Computed values

formula  symmetry  theory  result
BiPCl  C2/m, #12  r²SCAN+rVV10  mean Bader basin volume (Bi) 25.0 Å³; mean Bader basin volume (P) 23.4 Å³; mean Bader basin volume (Cl) 30.5 Å³
AgPS2  R-3, #148  DFT-HSE06  calculated band gap 2.71 eV
LiBaYS3  Cmcm, #63  r²SCAN + spin-orbit coupling  r2SCAN gap with the coupling 2.22 eV
BiSe2  C2/m  r²SCAN+rVV10 shifted to the HSE06 gap  calculated onset above band gap 0.32 eV; onset of direct absorption at 10 per μm 2.09 eV; direct absorption at 589 nm 11 per μm; efficiency of an ideal solar cell 0.5 μm thick by direct absorption 22.6 %
Cs3As2  C2/c  r²SCAN+rVV10  formation energy -0.59 eV/atom
SrPtAuGa2  P4/nmm, #129  DFT-r2SCAN  width of hyperbolic range 0.00 eV; mean interband ε2 from 800 to 2500 nm 42
Ti2MoS4  C2/m, #12  DFT-r2SCAN  mean Bader charge (Ti) 1.61 e; mean Bader charge (Mo) 1.28 e; mean Bader charge (S) -1.13 e
SrLa2Br8  C2/m, #12  r²SCAN+rVV10  energy above hull 52 meV/atom; cohesive energy 4.31 eV/atom; density 4.63 g/cm³
C10H26O6P2Sn  P-1, #2  DFT-HSE06  calculated band gap 6.87 eV
CaI2·8H2O  P-1, #2  r²SCAN+rVV10  volume 11.1 Å³/atom
Co4NiIr4  I4/mmm, #139  DFT-r2SCAN  states at the Fermi level 0.99 per eV per atom
Bi2Sn2S5  P-3m1, #164  r²SCAN+rVV10  shear modulus 24.2 GPa; Young's modulus 60.6 GPa; Poisson ratio 0.26; density 5.94 g/cm³; hydrostatic bulk modulus 38.8 GPa; universal anisotropy index 1.3